With r²SCAN+rVV10, we obtain for the band of the free N-H stretch of hydrogen-bonded NH2 bonded to Hf and Si (one mode per cell) at the reacting site after the step N-HfCl3* + NH3 → N-HfCl2(NH2)* + HCl (earlier: HfCl4 binds at N-H and loses Cl as HCl) on β-phase Si$_3$N$_4$ (0001) surface with areal densities of 6.0 NH$_2$/nm² and 6.0 NH/nm² (lateral cell size 1.5 nm²) (remark: the product may have lower forms) a bond length averaged over the stretching bonds of 1.019 Å and a bond-projected interatomic force constant in Cartesian coordinates of 39.0 eV/Å². With r²SCAN+rVV10, we obtain for the band of the O-H stretch of weakly hydrogen-bonded OH bonded to Si (one mode per cell) at the reacting site before the step O-H* + O-Hf(NEtMe)3* → (O)2Hf(NEtMe)2* + HNEtMe (earlier: Hf(NEtMe)4 binds at O-H and loses NEtMe as HNEtMe) on a-SiO$_2$ (4.1 OH/nm²) (lateral cell size 1.5 nm²) (remark: one small patch, and a learned potential made the glass) a bond length averaged over the stretching bonds of 0.966 Å, a bond-projected interatomic force constant in Cartesian coordinates of 47.7 eV/Å² and a hydrogen-bonding distance r(H···O) of 2.37 Å. Calculations on the band of the Sn-H stretch of SnH3 bonded to Si (the lower in wavenumber of 2 such; one mode per cell) at the reacting site after the step SnH4(g) → SnH3* + H* (at the two atoms of one dimer (bare Si and bare Si)) on bare Si(001) slab with the (2×1) reconstruction (lateral cell size 2.4 nm²) with r²SCAN+rVV10 (remark: the product may have lower forms) yield a bond length averaged over the stretching bonds of 1.721 Å and a bond-projected interatomic force constant in Cartesian coordinates of 11.9 eV/Å². Calculations on the band of the antisymmetric C-H stretch of CH3 bonded to N (the 3rd highest in wavenumber of 3 such; 4 modes per cell) at the reacting site after the step O-H* + Hf(NEtMe)4 → O-Hf(NEtMe)3* + HNEtMe on Ge(100)-(2×1), with one OH and one H on each dimer, and every OH on the same side of the row (1.3 nm² cell) with r²SCAN+rVV10 (remark: the product may have lower forms) yield a bond length averaged over the stretching bonds of 1.101 Å and a bond-projected interatomic force constant in Cartesian coordinates of 27.4 eV/Å². Calculations on the band of the antisymmetric Hf-O stretch of O bonded to three Hf (mixed with the bend of OH bonded to three Hf; skeletal bend at Hf bonded to six O; the highest in wavenumber of 3 such; one mode per cell) at the reacting site after the step O-H* + HfCl4 → O-HfCl3* + HCl on hydroxylated monoclinic HfO2(001), with 7.6 bridging OH per nm² (1.1 nm² cell) with r²SCAN+rVV10 (remark: the product may have lower forms) yield a bond length averaged over the stretching bonds of 2.097 Å, a bond-projected interatomic force constant in Cartesian coordinates of 5.9 eV/Å² and a band composition (share of the assigned motion) of 25 %. Calculations on the band of the C-H stretch of CH3 bonded to N (the highest in wavenumber of 5 such; one mode per cell) at the reacting site after the step Hf(NMe2)4 → Hf(NMe2)3* + NMe2* on bare Ru(0001) (1.0 nm² cell) with rev-vdW-DF2 (remark: the product may have lower forms) yield a bond length averaged over the stretching bonds of 1.098 Å. Calculations on the band of the O-H stretch of hydrogen-bonded OH bonded to two Al (2 modes per cell) at the reacting site before the step O-H* + Hf(MeCp)2Me(OMe) → O-Hf(MeCp)2(OMe)* + CH4 on hydroxylated α-Al2O3(0001), with 15.3 bridging OH per nm² (1.4 nm² cell) with PBEsol yield a bond length averaged over the stretching bonds of 0.989 Å.